First-principles data

Si-I, selenium-selenium pair (Se_{Si}–Se_{Si}), charge +1, spin 1/2, about D3d symmetry, nucleus: Si with 4 Si at 2.35 to 2.36 Å, 4.45 Å from the atom with the most spin, mean of 6 alike | PBEsol on HSE06 geometries (remark: probably depends on the cell's size; sensitive to the k-mesh; rough, as it's sensitive to the k-mesh; the isotropic part lacks core polarization) | isotropic ²⁹Si hyperfine coupling a: -9.94 MHz | axial ²⁹Si hyperfine coupling b (A∥ = a + 2b): 0.03 MHz
4H-SiC, beryllium-aluminum pair (Be_{Si}–Al_{Si}), 4H polytype, charge 0, spin 1/2, on the hexagonal site of Si and the quasi-cubic site of Si, about Cs symmetry, nucleus: Si with 4 C at 1.87 to 1.90 Å, 1.87 Å from the atom with the most spin, mean of 2 alike, the lower in isotropic coupling's size of 2 such | DD-PBE0 on HSE06 geometries (remark: the ground state is unsure; may be spin-contaminated; the isotropic part lacks core polarization) | isotropic ²⁹Si hyperfine coupling a: 13.8 MHz | axial ²⁹Si hyperfine coupling b (A∥ = a + 2b): -1.58 MHz